Simulation summary

- ScAl3 (space group Pm-3m, #221), Fe on Al's site at the coherent twin boundary on (111): r2SCAN magnetic moment of Fe at the site nearest the fault plane 2.44 μ_B, μ(Fe) far from the fault 2.51 μ_B
- Ge (space group Fd-3m, #227), interstitial Fe at the coherent twin boundary on (111), charge 0: r2SCAN (VASP) Fe magnetic moment at the lowest-energy site in the fault 1.96 μ_B, μ(Fe) far from the fault 2.24 μ_B
- Pt (space group Fm-3m, #225), Fe on Pt's site at the intrinsic stacking fault on (111): r2SCAN (remark: this method probably overstates the magnetism) magnetic moment of Fe at the site nearest the fault plane 3.52 μ_B, μ(Fe) far from the fault 3.51 μ_B
- W (space group Im-3m, #229), Fe on W's site at the top of the slip by 1/2[11-1] on (112): r2SCAN magnetic moment of Fe at the site nearest the fault plane 2.58 μ_B, μ(Fe) far from the fault 2.73 μ_B
- AlIr (space group Pm-3m, #221), Fe on Ir's site at the antiphase boundary on (110), with a shift of 1/2[1-11], after sliding sideways from the ideal structure: r2SCAN magnetic moment of Fe at the site nearest the fault plane 2.46 μ_B
- GaSb (space group F-43m), Fe on Ga's site at the coherent twin boundary on (111), a rotation twin, charge 0: r2SCAN magnetic moment of Fe at the site nearest the fault plane 3.58 μ_B, μ(Fe) far from the fault 3.58 μ_B